Simulation summary

Within r2SCAN+rVV10, MnVS4 in C2/m, no. 12 is found to have a mean atoms-in-molecules (AIM) basin volume for Mn of 8.9 Å^3, a mean atoms-in-molecules (AIM) basin volume for V of 8.8 Å^3 and a mean atoms-in-molecules (AIM) basin volume for S of 22.4 Å^3.